Simulation summary

Crystal	Case	Method	Remark	Result
freestanding Hf0.5Zr0.5O2 membrane with (101) faces and 6 cation layers, derived from the tetragonal P42/nmc polymorph	indexed on a 3.6 × 3.6 × 5.2 Å cell, Hf and Zr in alternate planes, bare, doped with 2 Gd for Hf and 1 O vacancy per 45 Å² cell, dopants in the second cation layer	r2SCAN+rVV10	not checked against measurements	solution energy relative to bixbyite Gd2O3 and monoclinic HfO2 -0.741 eV per Gd; Δ(E_vac,near − E_vac,far) on doping (faces near to and far from the dopants) -1.16 eV
freestanding (100)-oriented HfO2 thin film 6 cation layers thick, cut from the ferroelectric orthorhombic Pca2_1 phase	polar axis c, 1×2 cell, bare, doped with 2 Gd for Hf and 1 O vacancy per 51 Å² cell, dopants in the middle layers	r2SCAN on r2SCAN+rVV10 geometries	not checked against measurements; the doped film is only metastable	solution energy relative to bixbyite Gd2O3 and monoclinic HfO2 0.771 eV per Gd; doping-induced change in vacuum-level offset (absolute value) 0.44 eV